Calculated properties

vdW-DF-C09 gives La2CoSiGe (Cm) a density of states N(E) averaged over approximately E$_{F}$ ± 0.2 eV of 0.834 states/eV per atom.
DFT-PBEsol predicts that SrMg$_{2}$As$_{2}$O$_{8}$ (R$\bar{3}$, No. 148) has a cell volume per atom of 12.1 Å³/atom.